Calculated properties

Hf3SeS5 in P31m by MS2 (remark: doubtful: it includes the strain energy of another functional's geometry) → energy of mixing from HfSe2 and HfS2 in the P-3m1 structure 0.959 meV/atom
monoclinic HfSeS in Cm, No. 8 by revPBE (remark: doubtful: it includes the strain energy of another functional's geometry) → energy of mixing from HfSe2 and HfS2 in the P-3m1 structure -1.017 meV/atom